| compound | symmetry | functional | remark | average Cu-site bond length (2 nearest neighbors) [Å] |
|---|---|---|---|---|
| Cu2PbO2 | C2/c | DFT (r2SCAN) | - | 1.851 |
| delafossite CuInO2 | R-3m | DFT (PBEsol) | doubtful | 1.824 |